Simulation summary

- Si₃C (P4̄m2): r2SCAN meta-GGA K0 133 GPa